When Rh on Ga's site in wurtzite GaN (P63mc) (charge 0, spin 1, about C3v symmetry, nucleus: N with 3 Ga at 1.92 to 1.95 Å and 1 Rh at 2.07 Å, 2.07 Å from the atom with the most spin, mean of 3 alike) is calculated with r2SCAN on HSE06 geometries (remark: in a test radical the isotropic part was over 25% off the all-electron value), the isotropic ¹⁴N hyperfine coupling a is 15.2 MHz and the axial ¹⁴N hyperfine coupling b (A∥ = a + 2b) is 3.49 MHz. When a lone Al atom adsorbed on Ru(0001) with both in-plane lattice constants expanded by 3% is calculated with DFT-PBEsol (remark: not checked against measurements), the hopping diffusion barrier in the easiest direction is 0.224 eV.